Calculated properties

At the BEEF-vdW level, Mg<sub>3</sub>Ga<sub>10</sub>As<sub>12</sub> [#156] (compare: mixture) shows an E<sub>f</sub> (BEEF-vdW) of -0.373 eV per atom, a BEEF-vdW ensemble standard deviation of the formation energy of 0.080 eV per atom, a spread in the energy relative to the mixture of competing phases of 6 meV atom⁻¹ and a fraction of ensemble samples in which its formation from the competing phases is energetically favourable of 0.00 %.